With r²SCAN+U, we obtain for Zn2V3O8 (R-3m) (remark: has imaginary modes) a maximum imaginary frequency in the phonon spectrum (given as negative) of -443 cm⁻¹, a largest phonon frequency in the Brillouin zone of 737 cm⁻¹ and a highest zone-center longitudinal optical phonon frequency of 725 cm⁻¹.
With DFT (r2SCAN), we obtain for Y3Ge6N11 (P4bm) (remark: has imaginary modes) a maximum imaginary frequency in the phonon spectrum (given as negative) of -153 cm⁻¹, a largest phonon frequency in the Brillouin zone of 1046 cm⁻¹ and a highest zone-center longitudinal optical phonon frequency of 1046 cm⁻¹.
With DFT (r2SCAN), we obtain for Sc2Ti2O5S2 (I4/mmm) (remark: has imaginary modes) a maximum imaginary frequency in the phonon spectrum (given as negative) of -128 cm⁻¹, a largest phonon frequency in the Brillouin zone of 1028 cm⁻¹ and a highest zone-center longitudinal optical phonon frequency of 1028 cm⁻¹.
With r²SCAN+U+rVV10, we obtain for Cs3NiCl5 (C2/m) (remark: has imaginary modes) a maximum imaginary frequency in the phonon spectrum (given as negative) of -33 cm⁻¹, a largest phonon frequency in the Brillouin zone of 328 cm⁻¹ and a highest zone-center longitudinal optical phonon frequency of 328 cm⁻¹.
Calculations on YMn7O12 (Im-3) with r²SCAN+U (remark: has imaginary modes) yield a maximum imaginary frequency in the phonon spectrum (given as negative) of -65 cm⁻¹.
With DFT (r2SCAN), we obtain for BaSr2V2O8 (R-3m) (remark: has imaginary modes) a maximum imaginary frequency in the phonon spectrum (given as negative) of -96 cm⁻¹, a largest phonon frequency in the Brillouin zone of 929 cm⁻¹ and a highest zone-center longitudinal optical phonon frequency of 929 cm⁻¹.
With r²SCAN+rVV10, we obtain for RbTlAl2Br8 (R-3) (remark: has imaginary modes) a maximum imaginary frequency in the phonon spectrum (given as negative) of -15 cm⁻¹, a largest phonon frequency in the Brillouin zone of 433 cm⁻¹ and a highest zone-center longitudinal optical phonon frequency of 433 cm⁻¹.
Calculations on Bi3TiNbO9 (I4mm) with DFT (r2SCAN) (remark: has imaginary modes) yield a maximum imaginary frequency in the phonon spectrum (given as negative) of -194 cm⁻¹, a largest phonon frequency in the Brillouin zone of 983 cm⁻¹ and a highest zone-center longitudinal optical phonon frequency of 837 cm⁻¹.
With r²SCAN+rVV10, we obtain for UO2(SeO3) (P2_1/m) (remark: has imaginary modes) a maximum imaginary frequency in the phonon spectrum (given as negative) of -58 cm⁻¹, a largest phonon frequency in the Brillouin zone of 1005 cm⁻¹ and a highest zone-center longitudinal optical phonon frequency of 1005 cm⁻¹.
Calculations on Ba2ScF8 (C2/m) with DFT (r2SCAN) (remark: has imaginary modes) yield a maximum imaginary frequency in the phonon spectrum (given as negative) of -110 cm⁻¹.
Calculations on Ba2PbUO6 (Fm-3m) with DFT (r2SCAN) (remark: has imaginary modes) yield a maximum imaginary frequency in the phonon spectrum (given as negative) of -175 cm⁻¹ and a largest phonon frequency in the Brillouin zone of 727 cm⁻¹.
Calculations on FrSr2Ta3O10 (P4/mmm) with DFT (r2SCAN) (remark: has imaginary modes) yield a maximum imaginary frequency in the phonon spectrum (given as negative) of -166 cm⁻¹ and a largest phonon frequency in the Brillouin zone of 969 cm⁻¹.